Calculated properties

We ran ωB97X-D3(BJ) on gaseous TeH(iPr) (name: hydrido(isopropyl)tellurium) and found that its Te-H distance (center to ligand) is 1.652 Å, its Te-C distance (center to ligand) is 2.148 Å and its C-Te-H angle is 94 degrees. We ran ωB97X-D3(BJ) on gaseous TeH(SMe)⁻ (doublet, anion of: hydrido(methanethiolato)tellurium) and found that its Te-H distance (center to ligand) is 1.653 Å, its Te-S distance is 2.910 Å and its H-Te-S angle is 85 degrees. We ran ωB97X-D3(BJ) on gaseous TeH(SH)⁺ (doublet, cation of: hydrido(sulfanyl)tellurium) and found that its Te-H distance (center to ligand) is 1.655 Å, its Te-S distance is 2.302 Å and its H-Te-S angle is 91 degrees.